Computed values

formula  symmetry  system  theory  mean lateral strain ε<sub>lat</sub> [%]
ordered LaPd<sub>2</sub>Ga<sub>0.5</sub>Al<sub>1.5</sub>  P-4m2  -2.4% uniaxial strain along [001]  r2SCAN meta-GGA  1.070